{"compound": "Fe₂Nb₂O₇", "space_group": "C2/m", "system": "(010) face, 8.1 Å slab", "method": "DFT-r2SCAN", "mean nearest-neighbour distance [Å]": 1.885, "film thickness (nucleus to nucleus) [Å]": 7.043, "shortest interatomic distance [Å]": 1.815}
{"compound": "SrAg₂GaSn", "space_group": "Imm2", "system": "(010) face, 4.5 Å slab", "method": "DFT-r2SCAN", "mean nearest-neighbour distance [Å]": 2.759, "film thickness (nucleus to nucleus) [Å]": 2.462, "shortest interatomic distance [Å]": 2.605}